Simulation summary

Compound; Space group; Method; Energy of formation [eV/atom]
EuUS2; R-3m, no. 166; r2SCAN; -2.1
K3LiMgNiAs2S2; P2221, no. 17; r2SCAN; -1.0
GaTi4Ge2AsO16; Pmma, no. 51; r2SCAN; -2.5
Fe2O(NO3)4; Fdd2, no. 43; r2SCAN+U+rVV10; -0.6
GdBi15O16(SO3)8; P1; r2SCAN; -1.4
Fe15In(CO3)16; P-1, no. 2; r2SCAN+U; -1.6
AcNbO4; P2/c; PBEsol; -3.2
SbO(PO4); C2/c, no. 15; r2SCAN; -1.9
KBaNiUO6; P4/nmm, no. 129; r2SCAN+U; -2.5
Sr2CeOsO6; P21/c, no. 14; r2SCAN; -2.7
InTa4Te8; R3m, no. 160; r2SCAN; -0.4
CuP3; I-42d, no. 122; r2SCAN; -0.1
TaW3C4; P63/mmc, no. 194; r2SCAN; -0.2
Th2NiPtSn2; P-4m2, no. 115; r2SCAN+rVV10; -0.9
TiSn4Ge3O12; P-1, no. 2; r2SCAN; -1.9
IrPt14CuSi8; P-42m, no. 111; OFR2; -0.7